Computed values

Q: What does HSE06 ΔSCF give for a C atom (bonded to 4 Si at 1.85 to 1.91 Å; 3.1 Å from the defect's centre; 6.8 Å into the 4H-SiC from the other interface) at Si on C's site (charge +1; spin moment 1 μB; 6.9 Å into the 4H-SiC from the interface) in a stack of SiO2 on 4H-SiC(11-20) (remark: atoms' shifts narrowly missed their lab check; one small model of the interface; the mean of any spin-split line)?
A: The C 1s XPS peak shift toward higher binding energy relative to the mean line inside defect-free 4H-SiC is 0.58 eV.

Task: estimate the HSE06 ΔSCF on r2SCAN+rVV10 geometries result for a C atom (bonded to 3 H and N; one of 6 alike) of intact adsorbed HfCp(NMe2)3 on a-HfO$_2$ (6.7 F/nm²) (coverage 0.84 per nm²) (remark: not checked against measurements; one small patch, and a learned potential made the glass; the surface is metastable, as it has a lower form).
Answer: C 1s core-level shift (CLS) from the C site with 3 H and one N as bonded neighbors in gas-phase Hf(C5H5)(NMe2)3 0.41 eV